Q: What does HSE06 ΔSCF on r²SCAN+rVV10 geometries give for a surface Hf atom (bonded to 7 O; 1.6 Å below the adsorbate-free surface's top heavy atom) beside intact adsorbed SiH2(NMe2)2 on hydroxylated m-HfO2(-111) with terminal and bridging OH coverages of 2.3 and 2.3 nm⁻² (coverage 0.76 per nm²) (remark: its lab check passed, but had no case like this; a bond of the surface opens; less sure for a transition metal in a compound)?
A: The E_B(Hf 4f7/2) − E_B(substrate Hf 4f7/2) is -0.08 eV.